DFT results

r²SCAN with HSE06 band edges gives Dy replacing Hf in tetragonal Hf1 O4 Ti1 (I4_1/a, No. 88) (in the growth that favours it most) a formation energy for EF in the middle of the band gap of -0.14 eV.
r²SCAN+rVV10 predicts that the Mössbauer hyperfine parameters of 121Sb in rhombohedral Ge4 Sb2 Te7 (R-3m, No. 166) has a Sb Mössbauer quadrupole coupling constant e²qQ of -0.33 mm/s, a zz component of the Sb electric-field-gradient tensor in its principal axis system of 0.74 ×10²¹ V/m² and a η of the EFG at Sb of 0.00.
r²SCAN predicts that monoclinic Au1 Ni1 Sn4 (P2_1/c, No. 14) has a zz component of the Au electric-field-gradient tensor in its principal axis system of 22.6 ×10²¹ V/m² and a η of the EFG at Au of 0.39.
r²SCAN with spin–orbit coupling gives BaCo2GeAs (I4mm) a magneto-crystalline anisotropy energy density K_MCA of 0.72 MJ/m³ and a magnetocrystalline energy of 0.22 meV per magnetic atom.